Calculated properties

When an O$_\text{i}$ center in monoclinic ZrO$_{2}$ (P2$_{1}$/c, No. 14) (total magnetization (μB): 0 for q = +2, 1 for q = +1) is calculated with DD-r2SCAN (remark: a lower electronic state was found; one charge is never the lowest (negative U); the host also self-traps holes; such values missed their lab check), the vertical photoionization energy (hole release from charge +2) is 5.24 eV.